Crystal; System; Method; Remark; Arrhenius activation energy of molecular desorption at 250 °C [eV]; Decadic logarithm of the molecular desorption rate constant in s⁻¹ at 150 °C; Decadic logarithm of the molecular desorption rate constant in s⁻¹ at 250 °C; Decadic logarithm of the molecular desorption rate constant in s⁻¹ at 350 °C
a-SiO2 (4.1 OH/nm²); "bis(cyclopentadienyl)ruthenium adsorbed on a full inhibitor layer of trimethoxy(propyl)silane (bound by Si(nPr)(OMe)3 + H* → SiC5H13O2* + CH4O; 2.8 per nm²), less one molecule per cell,, lateral cell area: 1.45 nm²"; transition-state theory on ωB97M-V//r2SCAN+rVV10; "not checked against measurements; one patch of a glass that a learned potential made; the slab has a lower form; with estimated vibrations"; 0.70; 8.0; 9.6; 10.7